crystal & space group & case & theory & maximum first-shell bond length around polonium [Å] \\
\hline
Sn6S2PoTe3 & C2/m & +2.25% uniaxial strain along [010] & r²SCAN & 3.209 \\